Formula, Case, Functional, Remark, "Hf 4f7/2 core ionization energy (relative to the vacuum level of the surface with no adsorbate, calibrated using one experimental peak) [eV]"
"hydroxylated (-111) surface of monoclinic HfO2 (2.3 terminal OH/nm², 2.3 bridging OH/nm², 2.3 H2O/nm²)", "Hf atom (in C6H19HfN3; bonded to 3 N, and to 3 O of the surface) of reacted Hf(NMe2)4 (split into C6H19HfN3 (with H from the slab, on Hf and O) and C2H7N (with H from the slab, with no bond to the surface)), 0.76 nm⁻² coverage", r2SCAN ΔSCF on r2SCAN+rVV10 geometries, "its lab check passed, but had no case like this; its calibration, in a metal, may not carry over; other products may be lower; less sure for a transition metal in a compound", 20.80